| crystal | symmetry | case | functional | remark | result |
|---|---|---|---|---|---|
| MoLuN₂ | R-3m | - | PBEsol | - | calculated electronic band gap 0.00 eV |
| Ni₄PtCo₂ | Imm2 | - | r²SCAN | - | mean density of states in a window of roughly ±0.2 eV centred on EF 0.930 states/eV per atom; spin polarization near the Fermi level -68.17 %; maximum local spin moment 2.071 μ_B |
| Ni₅Co₃ | Pmm2 | - | SevenNet-0 (machine-learned potential) | without LO-TO splitting | highest Γ-point phonon frequency 288 cm⁻¹ |
| In₂Cu₂NiPdZr₂ | P-4m2 | - | r2SCAN+rVV10 | - | formation energy per atom -0.47 eV/atom |
| GaZn₃Ir₂Fe₄Ru₂Ti₄ | Fmm2 | 2 GPa | GAM | doubtful | mean density of states in a window of roughly ±0.4 eV centred on EF 0.953 states/eV per atom; spin polarization near the Fermi level -56.10 %; maximum local spin moment 2.402 μ_B |
| NiZrGe₂ | P4/nmm | - | MACE-MPA-0 (machine-learned potential) | - | lowest ω_opt(Γ) (< 0 if imaginary) 93.78 cm⁻¹ |
| Pb₃Si₁₃ | R3m | - | r²SCAN | - | V/N 23.2 Å3/atom |
| ZrSSe | P6₃mc | - | rev-vdW-DF2 | - | elastic stiffness coefficient c13 8.98 GPa; elastic stiffness coefficient c33 37.70 GPa; elastic stiffness coefficient c44 6.94 GPa; Poisson's ratio (Voigt–Reuss–Hill average) 0.253 |